Computed values

Q: What does DFT (r2SCAN) give for chromium diboride [P6_3/mmc, no. 194]?
A: The magnetic moment is 0.00 μB per atom.

Task: estimate the DFT (r2SCAN) result for NaLiPtBi [F-43m, no. 216].
Answer: magnetic moment 0.00 μB per atom

Task: estimate the DFT (r2SCAN) result for PbTaS2 [P6_3/mmc, no. 194].
Answer: magnetic moment 0.00 μB per atom

Task: estimate the DFT (r2SCAN) result for Li3YCl6 [R3].
Answer: magnetic moment 0.00 μB per atom

Q: What does r2SCAN+rVV10 give for CsNb2Cl5 [I4mm, no. 107]?
A: The magnetic moment is 0.00 μB per atom.

Q: What does DFT (r2SCAN) give for BaSrAsI [P-3m1, no. 164]?
A: The magnetic moment is 0.00 μB per atom.

Q: What does DFT (r2SCAN) give for PtSn2O6 [Pnnm, no. 58]?
A: The magnetic moment is 0.00 μB per atom.

Q: What does DFT (r2SCAN) give for Y2Pt6Cu11 [R-3m]?
A: The magnetic moment is 0.00 μB per atom.